Computed values

Within PBEsol, Mg2BN2I in C2/c, #15 is found to have a m_e* of 0.29 m_e.
Within B3LYP, BiGa2Rh4Nb4Sb in I-4, #82 is found to have an average volume per atom of 19.4 Å³/atom.